DFT results

According to DD-PBE0 on HSE06 geometries, Zr on Hf's site next to a vacancy of O in monoclinic HfO2 (space group P21/c) (charge +1, spin 1/2, on the O site with 3 Hf at a mean 2.08 Å, about C1 symmetry) has a summed spin population Σρ(Hf) of 0.37 electrons, a summed spin population Σρ(O) of 0.34 electrons and a summed spin population Σρ(Zr) of 0.29 electrons.